compound; system; method; remark; result
NH₃ on OH/H-terminated Ge(100)-(2×1), one of each per dimer, with the OH groups all on one side of the dimer row; molecular adsorbate, areal density 0.78 nm⁻²; r2SCAN+rVV10; -; "shortest donor-H-to-acceptor distance in O-H···N hydrogen bonds from the surface 1.73 Å; largest change in N-H bond length on adsorption 0.008 Å"
SiMe3Cl adsorbed on Si(100)-(2×1), with one OH and one H on each dimer, and every OH on the same side of the row; molecular adsorbate, areal density 0.85 nm⁻²; r2SCAN+rVV10; -; "shortest donor-H-to-acceptor distance in O-H···Cl hydrogen bonds from the surface 2.30 Å; largest change in Si-Cl bond length on adsorption 0.052 Å; largest change in Si-C bond length on adsorption -0.011 Å"
H₂S on low-cristobalite SiO₂(101) with OSiMe3 and OH densities of 2.4 and 2.4 per nm², respectively; molecular adsorbate, areal density 0.61 nm⁻²; r2SCAN+rVV10; one of several forms of this termination; "length of the shortest S-H···O H-bond, measured from the adsorbate H atom to the acceptor 2.15 Å; largest change in S-H bond length on adsorption 0.007 Å"
Ru(acac)3/hydroxylated α-Al₂O₃(0001), bridging OH density 15.3 nm⁻²; molecular adsorbate, areal density 0.73 nm⁻²; r2SCAN+rVV10; -; "smallest H-acceptor separation among surface-donated O-H···O hydrogen bonds 2.08 Å; largest change in Ru-O bond length on adsorption 0.036 Å; largest change in C-H bond length on adsorption 0.010 Å"
SiPh(OMe)3 adsorbed on β-Si3N4(0001) with 6.0 F and 6.0 NH per nm²; coverage 0.67 per nm², intact; r2SCAN+rVV10; -; "shortest donor-H-to-acceptor distance in N-H···O hydrogen bonds from the surface 2.00 Å; largest change in C-O bond length on adsorption 0.014 Å; largest change in Si-O bond length on adsorption 0.010 Å"
BuPO3H2 adsorbed on amorphous Si2N2O with 1.7 NH2, 3.4 OH and 3.4 NH per nm²; coverage 0.85 per nm², intact; r2SCAN+rVV10; "one small patch, and a learned potential made the glass; the surface is metastable, as it has a lower form"; "d_min(H···O) of O-H···O hydrogen bonds, adsorbate H to acceptor 1.64 Å; largest change in P-O bond length on adsorption 0.034 Å; largest change in O-H bond length on adsorption 0.034 Å"
H2O2 adsorbed on TiN(111), with a full layer of O in the places of the next N, and H on one O in three; coverage 1.08 per nm², intact; r2SCAN+rVV10; "an idealized termination; at best metastable, as a reacted form is lower in r2SCAN+rVV10"; "d_min(H···O) of O-H···O hydrogen bonds, adsorbate H to acceptor 1.76 Å; largest change in O-H bond length on adsorption 0.019 Å; largest adsorption-induced change in O-O bond length 0.001 Å"
adsorbed Si₂Cl₆ on a hydroxylated rutile SnO₂(110) slab with 4.7 terminal OH and 4.7 bridging OH per square nanometre; molecular adsorbate, areal density 0.78 nm⁻²; r2SCAN+rVV10; at best metastable, as a reacted form is lower in r2SCAN+rVV10; "shortest donor-H-to-acceptor distance in O-H···Cl hydrogen bonds from the surface 2.54 Å; largest adsorption-induced change in Si-Si bond length 0.036 Å; largest change in Si-Cl bond length on adsorption 0.006 Å"